## TaNbSn (I4mm)
v2-sregTM results
mean density of states in a window of roughly ±0.4 eV centred on EF: 0.513 states/eV per atom

## Hf2Ti2SnS10, chlorine replacing sulfur (next to 1 Sn and 2 Ti) in a sheet, 1/30 substitution
r2SCAN results
ΔE_sub: -1.01 eV